Computed values

DFT (r2SCAN) run on Cu2ZnSiSe2S2 (C2) finished: r2SCAN phonon thermal conductivity in the a direction at room temperature from Boltzmann transport theory = 5.67 W m⁻¹ K⁻¹, BTE-calculated b-direction phonon thermal conductivity κ_ph at room temperature in r2SCAN = 5.68 W m⁻¹ K⁻¹, c-axis phonon thermal conductivity κ_ph at room temperature (Boltzmann transport equation, r²SCAN meta-GGA) = 5.82 W m⁻¹ K⁻¹, κ-weighted median phonon MFP (r2SCAN, BTE, 300 K) = 174.7 nm, average LTC at room temperature excluding isotope scattering, from r2SCAN Boltzmann transport calculations = 5.76 W m⁻¹ K⁻¹, 4-phonon to total scattering rate ratio for heat-carrying modes (phonon BTE, r2SCAN, 300 K) = 12.1 %
DFT (r2SCAN) run on Bi6VO12 (R-3) finished: V/N = 14.7 Å^3/atom
DFT (r2SCAN) run on Li2CuIn(110) slab (F-43m) finished: electron work function = 3.84 eV
DFT (r2SCAN) run on zinc cyanamide (R-3m) finished: modulus of rigidity = 34 GPa, Young's modulus E = 93 GPa
r²SCAN's bands with HSE06's correction to the gap (with spin-orbit coupling) run on HgBeTe2 (I-42d), temperature: 900, carriers: electrons, doping: 19 finished: calculated E_gap with SO coupling = 1.56 eV
r²SCAN+rVV10 run on Mg2ZnTe3 (Imm2), temperature: 300 finished: r2SCAN Boltzmann-transport lattice thermal conductivity κ_l along the best-conducting direction at room temperature = 11.10 W m⁻¹ K⁻¹, average LTC at room temperature excluding isotope scattering, from r2SCAN Boltzmann transport calculations = 10.74 W m⁻¹ K⁻¹, 4-phonon to total scattering rate ratio for heat-carrying modes (phonon BTE, r2SCAN, 300 K) = 18.5 %, κ-weighted median phonon MFP (r2SCAN, BTE, 300 K) = 201.4 nm, r2SCAN phonon thermal conductivity in the a direction at room temperature from Boltzmann transport theory = 11.10 W m⁻¹ K⁻¹, BTE-calculated b-direction phonon thermal conductivity κ_ph at room temperature in r2SCAN = 9.90 W m⁻¹ K⁻¹
HSE06, on the structure from r²SCAN+U run on double perovskite Ca2NiWO6 finished: high-frequency dielectric constant (HSE06) = 4.40
DFT (r2SCAN) run on TcRu2 (Cmcm) finished: calculated E_g = 0.00 eV